{"formula": "gaseous SnFBr3", "case": "name: tribromofluorotin", "xc": "binary-encounter-Bethe (BEB) theory on G0W0 levels//ωB97X-D3(BJ)", "remark": "not checked against measurements", "electron-impact total ionization cross section (TICS) at 12 eV [Å²]": 0.215, "electron-impact total ionization cross section (TICS) at 15 eV [Å²]": 2.58, "electron-impact total ionization cross section (TICS) at 20 eV [Å²]": 6.64, "electron-impact total ionization cross section (TICS) at 30 eV [Å²]": 11.8, "electron-impact total ionization cross section (TICS) at 50 eV [Å²]": 15.6, "electron-impact total ionization cross section (TICS) at 70 eV [Å²]": 16.1}
{"formula": "4H-SiC", "sg": "P63mc", "case": "F on C's site next to vanadium (V, which isn't a vacancy) on Si's site, 4H polytype, charge 0, spin 1, on the hexagonal site of Si and the quasi-cubic site of C, about Cs symmetry, nucleus: V with 1 F at 1.95 Å and 3 C at 1.99 to 2.01 Å, part of the defect and with the most spin", "xc": "HSE06", "site spin magnetisation (Voronoi-cell integration) [electrons]": 1.868, "integrated s spin density inside the atomic PAW sphere [electrons]": 0.018, "net p-electron spin within the atom's projector augmented-wave sphere [electrons]": 0.006, "d-projected spin magnetization within the atom's PAW sphere [electrons]": 1.800}
{"formula": "Ir(100) slab, initially bare, with S surface coverage of 6.8 atoms per square nanometre", "case": "1.18 nm² cell", "xc": "r²SCAN+rVV10", "remark": "from a provisional projection", "arithmetic mean of the S-Ir ICOHP over added S atoms bonded to 4 Ir [eV]": -2.70, "mean ICOBI per S–Ir bond, added S with 4 Ir neighbors": 0.41}
{"formula": "titanium silicocarbide", "sg": "P63/mmc", "case": "H bound to the Si vacancy, H next to 3 Ti", "xc": "r²SCAN", "remark": "not checked against measurements", "ZPE-uncorrected E_bind(H_i–vacancy) with attraction taken as positive [eV]": 1.23, "binding energy Eb between the vacancy and the H interstitial (zero-point vibrations included, positive if binding is favourable) [eV]": 1.15}
{"formula": "gaseous Rh(OAc)3", "case": "name: tris(acetato)rhodium", "xc": "binary-encounter-Bethe (BEB) theory on G0W0 levels//ωB97X-D3(BJ)", "remark": "not checked against measurements", "electron-impact total ionization cross section (TICS) at 70 eV [Å²]": 29.3, "electron-impact total ionization cross section (TICS) at 100 eV [Å²]": 29.6, "electron-impact total ionization cross section (TICS) at 200 eV [Å²]": 24.8, "electron-impact total ionization cross section (TICS) at 500 eV [Å²]": 15.3, "electron-impact total ionization cross section (TICS) at 1000 eV [Å²]": 9.44}
{"formula": "free-standing Hf0.5Zr0.5O2 slab (parent phase: monoclinic P21/c, orientation: (001), cation layers: 6)", "case": "Hf and Zr in alternate planes, 2×1 cell, bare, doped with 2 Y for Hf and 1 O vacancy per 53 Å² cell, dopants in the outermost cation layer at the face with the lower vacuum level before doping", "xc": "r²SCAN on r²SCAN+rVV10 geometries", "remark": "the same calculation in r2SCAN+rVV10 missed its lab check", "Y segregation energy relative to the slab centre (negative if favourable) [eV per Y]": -0.717}
{"formula": "AlN(10-10), otherwise clean", "case": "reaction N2H4(g) + H* → N2H3* + H2(g) (exchange with a surface group; the molecule's H atom bonds to the surface group's H atom, and the rest of the molecule stays on the surface) at a surface Al atom, 1.23 nm² cell", "xc": "rev-vdW-DF2//r²SCAN+rVV10", "remark": "not checked against measurements", "reactant Ead (negative for exothermic adsorption) [eV]": -2.68, "reaction energy from separated reactants to separated products [eV]": -0.93, "net energy change for adsorption plus surface reaction, starting from separated reactants and excluding product desorption [eV]": -1.15, "ΔE_des (gaseous product) [eV]": 0.22}
{"formula": "gas-phase ion-pair formation e⁻ + FeCp(SiH3)(CO) → Fe(SiH3)(CO)⁺ (rearranged) + Cp⁻ + e⁻", "xc": "B2GP-PLYP-D3(BJ)//ωB97X-D3(BJ)", "remark": "not checked against measurements; spin-contaminated; a ground state's spin is unsure", "Eth (thermochemical, 0 K) [eV]": 9.30}
{"formula": "Ti2AlC", "sg": "P63/mmc", "case": "vacancy-assisted Pt migration, on Al's site, paired with a vacancy of Al", "xc": "optB86b-vdW on r²SCAN geometries", "remark": "not checked against measurements", "vacancy–solute binding energy, positive for attraction [eV]": 0.21}
{"formula": "rutile germanium oxide", "case": "point defect Cu_i", "xc": "G0W0 from r²SCAN + r²SCAN relaxation energies", "remark": "a lower state may be missing; less sure for a partly filled d or f shell; the host's gap may be too narrow; not converged with the cell's size; not checked against measurements", "(+/2+) thermodynamic transition level above the valence band edge [eV]": 2.84}
{"formula": "niobium monoarsenide", "sg": "I41md", "case": "unsupported (112) film with a thickness of 0.68 nm, made, 6 atomic layers, unlike faces with the top one Nb-terminated, with 3.2 O atoms/nm² adsorbed in an ordered layer on the top face, 300 K, current along [11-1]", "xc": "PBEsol + non-self-consistent spin-orbit coupling on rescaled r²SCAN geometries", "remark": "not checked against measurements; functionals differ widely on its moments", "ballistic Landauer conductance per width [G₀/nm]": 2.34, "ballistic Landauer conductance per cross-sectional area G/A [×10¹⁵ S/m²]": 0.269, "Sharvin conductance per unit area relative to the bulk value": 9.39, "conductivity ratio σ/σ_bulk assuming equal, constant relaxation times": 5.95}
{"formula": "zircon (ZrSiO4)", "case": "Al_Si–Al_Si, charge -1, spin 1/2, about Cs symmetry, nucleus: Zr with 8 O at 2.11 to 2.34 Å, 2.34 Å from the atom with the most spin", "xc": "PBEsol on HSE06 geometries", "remark": "this charge is never the stable one; the isotropic part is numerically unsure by about 3 MHz; the isotropic part lacks core polarization", "a_iso(⁹¹Zr) [MHz]": 4.17}
{"formula": "Al(hfac) adsorbed on Al-terminated θ-CuAl2(001) precovered with 8.2 F per nm²", "case": "1.83 nm² cell, hfac: hexafluoroacetylacetonate", "xc": "r²SCAN+rVV10//rev-vdW-DF2", "remark": "the same calculation in rev-vdW-DF2 missed its lab check on clean surfaces; the surface itself rearranges; may include a further rebuilding of the surface", "formation energy E_f with respect to solid aluminum and gaseous H2O, CH4, HF and H2 [eV]": 7.48, "shift in adsorption energy vs. the clean surface (positive if weaker) [eV]": -0.08}
{"formula": "zirconium", "sg": "P63/mmc", "case": "vacancy-assisted Na migration, on Zr's site, paired with a vacancy of Zr", "xc": "RPBE on r²SCAN geometries", "remark": "not checked against measurements", "migration barrier within the (001) plane [eV]": 0.73, "upper bound on the barrier to 3D long-range migration, Em [eV]": 0.79, "highest saddle-point energy for solute jumps, relative to the most stable solute–vacancy pair [eV]": 0.33, "vacancy–solute binding energy, positive for attraction [eV]": 0.20}
{"formula": "indium(III) phosphide", "case": "Vac_P–Cd_In, charge 0, atom: P with 1 Cd at 2.49 Å and 3 In at 2.54 to 2.55 Å, 2.5 Å from the defect", "xc": "r²SCAN ΔSCF", "remark": "such values missed their lab check, which had only other elements; one k-point can split like atoms by about 0.3 eV", "change in phosphorus 2p binding energy from its perfect-crystal value [eV]": -0.22, "initial-state contribution to the P 2p core-level shift relative to the perfect crystal [eV]": -0.23, "screening contribution to the P 2p binding-energy shift with respect to the pristine crystal [eV]": 0.01}
{"formula": "hexagonal lanthanum(III) oxide", "sg": "P-3m1", "case": "Vac_La–Zr_La, in its lowest form at each charge", "xc": "HSE06", "remark": "the supercell may bias an open shell's anisotropy; not checked against measurements", "ΔE_form at ε_vol = -1.5% (hydrostatic), q = -3, EF at VBM [meV]": 45, "ΔE_form at ε_vol = +1.5% (hydrostatic), q = -3, EF at VBM [meV]": -86, "change in defect formation energy at -2% biaxial strain in the (001) plane for charge state -3, with the Fermi level at the VBM [meV]": 17, "change in defect formation energy at +2% biaxial strain in the (001) plane for charge state -3, with the Fermi level at the VBM [meV]": -568, "change in defect formation energy at -1% strain under uniaxial stress along [100] for charge state -3, most favorable orientation, Fermi level at the VBM [meV]": -103, "change in defect formation energy at +1% strain under uniaxial stress along [100] for charge state -3, most favorable orientation, Fermi level at the VBM [meV]": -98}
{"formula": "gallium(III) nitride", "case": "Li_i–Fe_Ga, charge 0, spin 2, about Cs symmetry, nucleus: Li with 3 N at 1.89 to 1.98 Å, 1 Fe at 2.33 Å and 5 Ga at 2.34 to 2.45 Å, part of the defect, 2.33 Å from the atom with the most spin", "xc": "HSE06", "⁷Li isotropic hyperfine coupling constant [MHz]": -0.55, "lithium-7 axial hyperfine parameter (A∥ − a_iso)/2 [MHz]": 2.05, "⁷Li quadrupole coupling constant (QCC) [MHz]": -0.28, "quadrupole asymmetry parameter": 0.16, "site spin magnetisation (Voronoi-cell integration) [electrons]": -0.001, "net p-electron spin within the atom's projector augmented-wave sphere [electrons]": -0.001}
{"formula": "clean (001) surface of monoclinic HfO2", "case": "ordered monolayer of the thiol C7H8S (R-SH → RS* + H*, R = benzyl, H* on a surface anion)", "xc": "optB88-vdW on rev-vdW-DF2 geometries", "remark": "this kind of calculation missed its lab check; at one density or more, includes a rearrangement of the surface", "optimal packing density in terms of energy per molecule, comparing 2.53 and 3.79 [molecules/nm²]": 2.53}
{"formula": "polar orthorhombic (Pca21) HfO2 with Mg on 3.12% of the cation sites and Nb on 6.25% of the cation sites", "case": "stress-free, one quasi-random Hf29Nb2MgO64 cell, uniform polarization reversal with the polar and spacer layers swapping roles", "xc": "r²SCAN+rVV10", "remark": "another path to the same state is lower", "saddle-point volume per cation site [Å³]": 34.93, "computed Eg (at the transition state) [eV]": 3.92}
{"formula": "pre-reactive complex in the gas-phase reaction of ReCl5 with HN(CH3)2 forming Re(N(CH3)2)Cl4 and HCl", "case": "triplet", "xc": "r²SCAN-D4//ωB97X-D3(BJ) (ωB97X-V for some structures)", "remark": "not checked against measurements; strong spin-orbit coupling is left out", "H_rel (298 K, separated reactants as zero) [kJ mol⁻¹]": -128.7}
{"formula": "amorphous In-Ga-Zn-O (In:Ga:Zn = 5:1:6)", "case": "O atom (bonded to 1 In and 2 Zn; 2.74 Å from the defect) at an O vacancy holding one H (charge -1; as H on metal; the missing O was bonded to 4 In; nearest metals In at 1.5 Å, In at 2.1 Å, In at 2.2 Å, In at 2.5 Å and Zn at 3.7 Å)", "xc": "r²SCAN", "remark": "such values missed their lab check; a learned potential made the glass; it may ionize in a larger cell; metals trap two of the electrons, and in HSE06 such forms are almost never as stable as charge +1", "C_Q (e²qQ/h) of ¹⁷O [MHz]": -6.17, "η (EFG)": 0.64}
{"formula": "Ni(111) with an adatom", "case": "reaction Ni(CO)3* + CO(g) → Ni(CO)4* at the added Ni atom (originally bonded to 3 Ni), 1.30 nm² cell", "xc": "rev-vdW-DF2//r²SCAN+rVV10", "remark": "not checked against measurements; a ligand lies nearer to the terrace than to the adatom; a state may be metastable", "ligand-uptake reaction energy [eV]": -1.07}
{"formula": "clean Pt(111)", "case": "ordered monolayer of the sulfonic acid C18H38O3S (R-SO3H → RSO3* + ½ H2, R = octadecyl), 3.75 molecules per nm², 1 per cell", "xc": "optB88-vdW on rev-vdW-DF2 geometries", "remark": "this kind of calculation missed its lab check; such changes were mostly too negative; noisy by about 0.05 eV", "change in work function after coating (Δφ) [eV]": -0.19}
{"formula": "HCOOH(ads) → HCO(ads) + OH(ads) on Mo(321) at an acac precoverage of 1.8 nm⁻²", "case": "1.67 nm² cell, acac: acetylacetonate", "xc": "rev-vdW-DF2", "remark": "the layer has a lower arrangement that the search missed", "C-O separation at the saddle point for the dissociating bond [Å]": 1.86, "ν_imag of the transition state (magnitude, slab frozen) [1/cm]": 402, "Q_ads^TS (Bader, net) [e]": -1.22, "ZPVE correction to the forward barrier height [eV]": -0.07}
{"formula": "upward diffusion of subsurface nitrogen at the Ni/Si-terminated (010) facet of NiSi", "case": "axes b < a < c, the most weakly bound atom of an adsorbed layer of 5.2 N atoms/nm² (3 per cell), with the others left on the surface, from its most stable site up to 2.15 Å deep to that on the surface", "xc": "rev-vdW-DF2 + harmonic transition-state theory", "remark": "not checked against measurements", "log10 of the rate coefficient in 1/s at 200 °C": 11.4, "log10 of the rate coefficient in 1/s at 300 °C": 11.7, "log10 of the rate coefficient in 1/s at 400 °C": 11.9}
{"formula": "luzonite Ga3AlAs4", "sg": "P-43m", "case": "interstitial Ag, an ordered alloy", "xc": "HSE06", "remark": "a lower state may be missing; the guest may have taken a host atom's site; less sure for a partly filled d or f shell; this method missed its lab check", "(−/+) thermodynamic transition level above the valence band edge [eV]": 1.51, "(−/+) thermodynamic transition level below the conduction band edge [eV]": 0.16}
{"formula": "the transition state for diffusion of O into the Co/Si-terminated CoSi2(110) surface", "case": "the most weakly bound atom of an adsorbed layer of 4.9 O atoms/nm² (4 per cell), with the others left on the surface, between its most stable site up to 2.15 Å deep and that 2.15 to 4.3 Å deep", "xc": "rev-vdW-DF2", "maximal host-lattice displacement u_max produced jointly by all O atoms in the cell [Å]": 0.74, "host-lattice strain energy per cell due to all O atoms [eV]": 2.46}
{"formula": "scission of the Si-N bond of SiF3-NHSi(NH2)3 (a Si3N4 model cluster) by OH⁻ in aqueous solution", "case": "3 further explicit waters, etchant at 1 mol/L, an alternative to the lowest path found, associative path", "xc": "PBE0-D3(BJ)/SMD//B3LYP-D4", "remark": "this method missed its lab check; ωB97M-V's Si-N barriers are far below those from measured etch rates", "largest free energy barrier at 25 °C measured from the reactants or any preceding minimum [kJ mol⁻¹]": 56.0}
{"formula": "SiHCH3* → SiCH3* + H* on Si/Ti-terminated Ti5Si3(0001)", "xc": "rev-vdW-DF2", "remark": "the program warned about an electronic state; the barrier may be too low, as DFT didn't follow the whole path", "Si-H separation at the saddle point for the dissociating bond [Å]": 2.14, "ν_imag of the transition state (magnitude, slab frozen) [1/cm]": 220, "Q_ads^TS (Bader, net) [e]": -0.91, "ZPVE correction to the forward barrier height [eV]": -0.06}
{"formula": "gas-phase ligand exchange Cu(iPr-amd) + SiH2Cl2 → CuH + SiHCl2N(C(CH3)(NCH(CH3)2))(CH(CH3)2)", "case": "iPr-amd: N,N'-diisopropylacetamidinate", "xc": "ωB97X-D3(BJ)", "activation entropy at 298 K and 1 bar relative to the separated reactants on the singlet surface [J/(mol K)]": -196.2, "change in zero-point energy on going from the free reactants to the singlet transition state [kJ mol⁻¹]": 6.0}
{"formula": "Sc-substituted polar orthorhombic HfO2 with Sc on 6.25% of cation sites and 1.56% of the O sites vacant to compensate it", "case": "(111) film at -2% biaxial strain, one quasi-random Hf30Sc2O63 cell, lowest unconstrained path found for polarization reversal in 32 formula units", "xc": "LDA", "remark": "not checked against measurements", "polarisation switching barrier [meV per formula unit]": 32.6}
{"formula": "beta-Ga2O3", "sg": "C2/m", "case": "Mg on Ga's site next to N on O's site, charge +3, spin 1/2, on the O site with 3 Ga at a mean 1.91 Å and the Ga site with 6 O at a mean 2.00 Å, about C1 symmetry, nucleus: Mg with 5 O at 1.93 to 2.17 Å, part of the defect, 2.62 Å from the atom with the most spin", "xc": "DD-PBE0 on HSE06 geometries", "remark": "the sign means little, as η is near 1", "CQ(²⁵Mg) [MHz]": -12.3}